V3MoW (space group Cmcm) / optB88-vdW (remark: doubtful: it includes the strain energy of another functional's geometry) / E_f -0.09 eV atom⁻¹
TiRu2IrAl2 (space group Cmmm) / BEEF-vdW / E_f -0.86 eV atom⁻¹
SnHf4O9 (space group C2) / MACE-MPA-0 (machine-learned potential) / E_f -3.22 eV atom⁻¹
CaGaN (space group P4/mmm) / PET-MAD-S 1.6 (machine-learned potential) / E_f -0.60 eV atom⁻¹
NiCo2Ga3 (space group P4/mmm) / r2SCAN / E_f -0.23 eV atom⁻¹
CsRbLiRhBr6 (space group P3m1) / r2SCAN / E_f -1.54 eV atom⁻¹
Pd3Si2 (space group R-3m) / r2SCAN / E_f -0.34 eV atom⁻¹
Ta4C3O (space group Pm-3m) / r2SCAN / E_f -0.83 eV atom⁻¹